Calculated properties

With PET-OMat-S (machine-learned potential), we obtain for HfPdNiAl (#187) a lowest ω_opt(Γ) (< 0 if imaginary) of 91.92 1/cm.
Calculations on PuOs2Sn2 (#139) with PET-OMat-S (machine-learned potential) yield a lowest ω_opt(Γ) (< 0 if imaginary) of -31.56 1/cm.
Calculations on Cu3CoPtNi (#99) with EAM (force field) (remark: doubtful: it relaxed to a cell whose proportions differ from the given one's by over 8%) yield a lowest ω_opt(Γ) (< 0 if imaginary) of 71.48 1/cm.
With rVV10, we obtain for C10H4Br2N4S4 (P21/c) (at 3 GPa) a lowest ω_opt(Γ) (< 0 if imaginary) of 37.69 1/cm.